{"compound": "baddeleyite (O2Zr)", "system": "C replacing O paired with C replacing O (C(O)–C(O)), charge -1, spin 1/2, on the O site with 4 Zr at a mean 2.21 Å and the O site with 3 Zr at a mean 2.09 Å, about C1 symmetry, nucleus: Zr with 6 O at 2.11 to 2.21 Å and 1 C at 2.41 Å, 2.95 Å from the atom with the most spin", "method": "DD-PBE0 on HSE06 geometries", "remark": "hardly checked against measurements for such a metal; this charge is never the stable one; much of the isotropic part may be the PAW potential's error; the isotropic part is numerically unsure by about 3 MHz; the orbital term is left out, and may be large; the isotropic part lacks core polarization", "isotropic ⁹¹Zr hyperfine coupling a [MHz]": -36.7}